Simulation summary

Task: estimate the ωB97M-V//ωB97X-D3(BJ) result for the gas-phase dissociation Rh(CO)3(NO)⁺ → Rh(CO)3 + NO⁺ (remark: not checked against measurements; far from the other functionals).
Answer: dissociation energy (T = 0 K) 3.22 eV

Q: What does r2SCAN with semicore states give for an O atom (bonded to 3 In at 2.09 to 2.12 Å) in amorphous In-Ga-Zn oxide (In:Ga:Zn = 4:2:3) (defect-free, quenched sample 1) (remark: such values missed their lab check; a learned potential made the glass; the sign means little, as η is near 1)?
A: The C_Q (e²qQ/h) of ¹⁷O is -4.09 MHz.

Task: estimate the rev-vdW-DF2 result for the elementary step AlH3I* + * → AlH3* + I* on θ-CuAl2(001) with Al termination (remark: this method missed its lab check).
Answer: barrier height from the adsorbed reactant to the transition state 0.24 eV

Q: What does PBE0-D3(BJ) give for gaseous SiH3(StBu)?
A: The Si-L bond length (L bound through H) is 1.483 Å, the Si-L bond length (L bound through S) is 2.125 Å, the partial charge on the central Si from IAO population analysis is 0.55 e and the QTAIM charge on the central Si is 2.68 e.

Q: What does DFT (r2SCAN) give for a silicon atom occupying a niobium lattice site in Nb2N (space group P-31m)?
A: The q_Bader(Si) is -0.04 e, the local magnetic moment on Si is 0.0 Bohr magnetons, the V_rel is -1.1 Å3 and the shortest silicon-nitrogen distance is 1.95 Å.

Q: What does LAK ΔSCF on r2SCAN geometries give for an In atom (neighbours O at 2.07, 2.15, 2.15, 2.27, 2.29 and 2.31 Å; nearest metal Zn at 3.17 Å) in amorphous In-Ga-Zn-O (In:Ga:Zn = 2:2:1) (quenched structure 5, no defects) (remark: not checked against measurements; a learned potential made the glass)?
A: The In 3d core-level binding energy shift relative to the In average in the defect-free film is -0.23 eV.

Task: estimate the one-shot HSE06 on r2SCAN+rVV10 orbitals and geometries result for a free-standing (110) film of 8 cation layers cut from monoclinic (P21/c) HfO2 (with 1 × (O replaced by NH) on each face per 38 Å² cell) (remark: this method missed its lab check; sensitive to the arrangement of H; the k-mesh can miss a band edge).
Answer: ionisation energy from the bulk band edge (mean of both faces) 6.64 eV

Task: estimate the r2SCAN + Boltzmann transport with a constant mean free path result for Ba2Pd5Ge4 (space group Cmce) (at the r2SCAN equilibrium geometry, lattice constants ordered c < a < b) (remark: not checked against measurements).
Answer: transverse orbital magnetoresistance Δρ/ρ at Bλ = 100 T nm (averaged over three axes) 3.7 %, transverse orbital magnetoresistance Δρ/ρ at Bλ = 1000 T nm (averaged over three axes) 67 %, three-axis-averaged longitudinal orbital magnetoresistance at Bλ = 100 T·nm 1.4 % and three-axis-averaged longitudinal orbital magnetoresistance at Bλ = 1000 T·nm 18 %

Q: What does r2SCAN-D4/SMD//B3LYP-D4 with no outer waters give for the aqueous conversion of [MoF(OH)4(H2O)]⁻ (distorted octahedral, triplet) to [MoOF(OH)2(H2O)]⁻ (trigonal bipyramidal, singlet) (mass-balanced with liquid-phase water) (remark: not checked against measurements)?
A: The standard Gibbs energy change (ΔG°, 25 °C) is 49.0 kJ/mol.

Task: estimate the r2SCAN+rVV10 result for pseudomorphic Co on Mo(100).
Answer: ε∥ relative to bcc (100) at the same atomic volume (+ tensile, − compressive) 13.8 %

Task: estimate the r2SCAN+rVV10 result for bis(tert-butylimido)bis(dimethylamido)molybdenum adsorbed on a full inhibitor layer of acetylacetone (enol) (bound by Hacac → C5H7O2* + ½ H2; 3.3 per nm²) on pristine Mo(110) (1.54 nm² of surface per supercell).
Answer: shortest H···H distance between the molecule and an inhibitor 2.24 Å, z-position of the precursor Mo relative to the top heavy atom of the undisturbed layer 3.9 Å and net charge of the adsorbed molecule by Bader charge analysis 0.00 e

Q: What does ωB97M-V//ωB97X-D3(BJ) give for the gas-phase dissociation ZnEt(OiPr)⁺ → Zn(OiPr)⁺ + C2H5 (remark: not checked against measurements)?
A: The dissociation energy (T = 0 K) is 2.30 eV.

Q: What does HSE06 on r2SCAN+rVV10 geometries give for the 180° domain boundary on (21-30) in wurtzite Al0.750Sc0.250N (IDB* model, kink interval 2½ cells, step mechanism: kink motion, random configurations: 1, sites: 216) (remark: not checked against measurements)?
A: The wall energy is 225 mJ/m².

Task: estimate the rev-vdW-DF2//r2SCAN+rVV10 result for the reaction HF(g) → HF(surface, split or whole) on hydroxylated bixbyite In2O3(111), with 3.4 bridging OH per nm², after adsorbing 0.6 HF per nm² (1.78 nm² cell) (remark: not checked against measurements).
Answer: average reaction energy from zero to this coverage -1.35 eV

Task: estimate the a collision-limit estimate on r2SCAN-D4//PBE0-D3(BJ) result for the gas-phase reaction Rh(thd)(CO)2 → Rh(CO)2 + thd (thd: 2,2,6,6-tetramethyl-3,5-heptanedionato) (remark: not checked against measurements).
Answer: log10 of an upper bound on the high-pressure rate constant in s⁻¹ at 200 °C -23.9, log10 of an upper bound on the high-pressure rate constant in s⁻¹ at 300 °C -15.8 and log10 of an upper bound on the high-pressure rate constant in s⁻¹ at 400 °C -10.1

Q: What does DFT (r2SCAN) give for tetragonal (P42/nmc) Hf0.75Zr0.25O2:Sc with Sc at a cation-site fraction of 6.25% and compensating V_O at an O-site fraction of 1.56% (relaxed lattice parameters and positions (zero stress), one Hf23Zr7Sc2O63 SQS, no configurational averaging) (remark: not checked against measurements)?
A: The average high-frequency dielectric constant ε∞ is 4.79.